SevenNet-0+D3(BJ) (machine-learned potential) gives ZrTiO4 [P2/c] a ΔEf of -3.2 eV/atom. In the lab, ZrTiO4 (Pbcn) shows a formation enthalpy of -2024.1 kJ/mol (298 K). SevenNet-l3i5 (machine-learned potential) gives K4CuAlF8 [C2/m] a ΔEf of -2.8 eV/atom.